With r²SCAN, we obtain for Bi1 Rb1 S1 Te1 (space group R3m) an average volume per atom of 34 Å³/atom.